Calculated properties

1. CrRuPt₂ (space group P4/mmm, #123): DFT (r2SCAN) Ru quadrupolar coupling constant CQ (absolute value) 16.3 MHz, highest nuclear quadrupole resonance frequency of ruthenium 4.88 MHz, electric field gradient Vzz at Pt -3.59 ×10²¹ V/m², EFG asymmetry parameter η at the Pt site 0.96
2. WTe₂ (space group P6̄m2, #187): r2SCAN+SOC (remark: The undoped crystal's own electrons and holes change the coefficient by 10 μV/K or more up to 10¹⁹ per cm³ at 900 K, and the second set's often at heavier doping and lower temperature too. Those values hang on the gap, and on giving electrons and holes the same relaxation time. r2SCAN usually makes a gap too narrow) c-axis Seebeck coefficient αc (undoped, T = 600 K) -816 μV K⁻¹
3. RbY6C2Br12 (space group P-1): r2SCAN+rVV10 minimum C–C interatomic distance 1.42 Å, shortest Y–C bond length 2.19 Å, shortest Y–Br bond length 2.76 Å, shortest Rb–Br bond length 3.59 Å
4. Ba2ScGaSe5 (space group Cmc21): r2SCAN+rVV10 √⟨u_a²⟩ of Ba at 298 K 0.090 Å, b-axis RMS displacement of Ba at 298 K 0.116 Å, √⟨u_c²⟩ of Ba at 298 K 0.112 Å, √⟨u_a²⟩ of Sc at 298 K 0.093 Å, b-axis RMS displacement of Sc at 298 K 0.103 Å, √⟨u_c²⟩ of Sc at 298 K 0.101 Å
5. wittichenite BiCu₃S₃, r2SCAN-optimized structure: G0W0 from HSE06 theoretical bandgap 1.88 eV; vs experimental value: optical gap = 1.45 eV (approximate value)
6. BaMn₂F₆ (space group P3̄1m, #162): r2SCAN+SOC orbital magnetic moment of manganese with spins along c 0.002 μ_B, m_orb(Mn) for M ∥ [1 1̄ 0] 0.002 μ_B
7. CaYV₂O₆ (space group Pc, #7): r2SCAN+U shifted to the HSE06 gap α_dir(589 nm) 17 per μm
8. Mn₂Ni₃Pt₂ (space group C2/m, #12): r2SCAN+SOC magnetic anisotropy constant K 3.05 MJ/m³, magneto-crystalline anisotropy energy E_MCA 0.34 meV per magnetic atom
9. Ba₃Au₂Al₄ (space group C2/m, #12), gold-197 Mössbauer spectra: DFT (r2SCAN) QS(Au) -1.89 mm/s, electric field gradient Vzz at Au -16.3 ×10²¹ V/m², EFG asymmetry parameter η at the Au site 0.75
10. AuIn2Ga2 (space group P4/mbm): DFT (r2SCAN) electric field gradient Vzz at Au 21.9 ×10²¹ V/m², EFG asymmetry parameter η at the Au site 0.00, Au quadrupolar coupling constant CQ (absolute value) 289 MHz, highest nuclear quadrupole resonance frequency of gold 145 MHz
11. Y₃Mg₂RhIr₂In (space group Amm2, #38), iridium-193 Mössbauer spectra: DFT (r2SCAN) QS(Ir) 3.11 mm/s, electric field gradient Vzz at Ir 18.9 ×10²¹ V/m², EFG asymmetry parameter η at the Ir site 0.66
12. P4mm BaTiO3(210) on I-42d AgAlTe2(110): r2SCAN+rVV10 interfacial dipole energy -1.38 eV
13. Hf3Pd4Sb4 (space group I-42m): GW (G0W0 from r2SCAN) theoretical bandgap 0.73 eV
14. rhombohedral SrZrN₂(101̄4) on orthorhombic Y₃TaO₇(110): r2SCAN+rVV10 interfacial dipole energy -0.79 eV
15. Cs6Br5 (space group C2/m): r2SCAN+rVV10 ΔHf -1.82 eV per atom
16. Nb₂CoPt (space group P4/mmm, #123): r2SCAN+SOC orbital magnetic moment of cobalt with spins along c 0.047 μ_B, orbital magnetic moment of platinum with spins along c 0.019 μ_B, platinum orbital moment m_orb for S ∥ a 0.011 μ_B